First-principles data

At the r2SCAN+rVV10 level, Li2HgZn (Fm-3m) shows a solar absorption efficiency of a flat surface of 17 %, a plasmonic FOM (−Re ε/Im ε) at 555 nm of 1.42, a reflectance R at λ = 555 nm of 80 %, a daylight transmittance at a film thickness of 10 nm of 19 %, a reflectance contrast between polarisations at 555 nm of 0 points and an intermediate-to-maximum principal plasma frequency ratio of 1.

At the DFT-r2SCAN level, AlY (Pm3̄m, #221) shows a solar absorption efficiency of a flat surface of 42 %, a plasmonic FOM (−Re ε/Im ε) at 633 nm of 0.05, a reflectance R at λ = 633 nm of 62 %, a daylight transmittance at a film thickness of 10 nm of 15 %, a reflectance contrast between polarisations at 633 nm of 0 points and a mean imaginary relative permittivity ε″ due to interband transitions in the 800–2500 nm range of 19.0.

At the DFT-r2SCAN level, Cu₂SrSb₂ (P4/nmm, #129) shows a solar absorption efficiency of a flat surface of 49 %, a plasmonic FOM (−Re ε/Im ε) at 800 nm of 0.02, a reflectance R at λ = 800 nm of 53 %, a daylight transmittance at a film thickness of 10 nm of 34 % and a reflectance contrast between polarisations at 800 nm of 33 points.

According to DFT-r2SCAN, PtInAl (R-3m) has a solar absorption efficiency of a flat surface of 22 %, a plasmonic FOM (−Re ε/Im ε) at 633 nm of 3.05, a reflectance R at λ = 633 nm of 86 %, a daylight transmittance at a film thickness of 10 nm of 56 %, a reflectance contrast between polarisations at 633 nm of 2 points and an intermediate-to-maximum principal plasma frequency ratio of 1.

At the r2SCAN+rVV10 level, Sn4Sb5Te3 (P-3m1) shows a solar absorption efficiency of a flat surface of 18 %, a plasmonic FOM (−Re ε/Im ε) at 633 nm of 1.36, a reflectance R at λ = 633 nm of 82 %, a daylight transmittance at a film thickness of 10 nm of 16 %, a reflectance contrast between polarisations at 633 nm of 2 points and a mean imaginary relative permittivity ε″ due to interband transitions in the 800–2500 nm range of 109.6.

According to DFT-r2SCAN, Al₂Pd₂Ba (I4/mmm, #139) has a solar absorption efficiency of a flat surface of 31 %, a plasmonic FOM (−Re ε/Im ε) at 633 nm of 1.25, a reflectance R at λ = 633 nm of 73 %, a daylight transmittance at a film thickness of 10 nm of 51 %, a reflectance contrast between polarisations at 633 nm of 8 points and an intermediate-to-maximum principal plasma frequency ratio of 1.

At the r2SCAN+rVV10 level, AlZnTl₂Te₅ (Imm2, #44) shows a solar absorption efficiency of a flat surface of 58 %, a plasmonic FOM (−Re ε/Im ε) at 633 nm of 0.00 and a reflectance R at λ = 633 nm of 20 %.

According to DFT-r2SCAN, Lu₂TlTe₆ (I4/mmm, #139) has a solar absorption efficiency of a flat surface of 43 %, a plasmonic FOM (−Re ε/Im ε) at 633 nm of 0.00, a reflectance R at λ = 633 nm of 58 % and a daylight transmittance at a film thickness of 10 nm of 69 %.

At the DFT-r2SCAN level, Cu3Au-type Pt₃Ti shows a solar absorption efficiency of a flat surface of 40 %, a plasmonic FOM (−Re ε/Im ε) at 633 nm of 0.00, a reflectance R at λ = 633 nm of 62 %, a daylight transmittance at a film thickness of 10 nm of 9 %, a reflectance contrast between polarisations at 633 nm of 0 points and an intermediate-to-maximum principal plasma frequency ratio of 1.

At the DFT-r2SCAN level, Ga₃Pd₂ (P3̄m1, #164) shows a solar absorption efficiency of a flat surface of 41 %, a plasmonic FOM (−Re ε/Im ε) at 633 nm of 0.00, a reflectance R at λ = 633 nm of 55 %, a daylight transmittance at a film thickness of 10 nm of 20 %, a reflectance contrast between polarisations at 633 nm of 6 points and a mean imaginary relative permittivity ε″ due to interband transitions in the 800–2500 nm range of 19.8.

At the DFT-r2SCAN level, AlGaCa (P6̄m2, #187) shows a solar absorption efficiency of a flat surface of 40 %, a plasmonic FOM (−Re ε/Im ε) at 300 nm of 0.69, a reflectance R at λ = 300 nm of 54 % and a daylight transmittance at a film thickness of 10 nm of 23 %.

At the DFT-r2SCAN level, Ti₅Te₄ (I4/m, #87) shows a solar absorption efficiency of a flat surface of 50 %, a plasmonic FOM (−Re ε/Im ε) at 800 nm of 0.14, a reflectance R at λ = 800 nm of 53 % and a daylight transmittance at a film thickness of 10 nm of 42 %.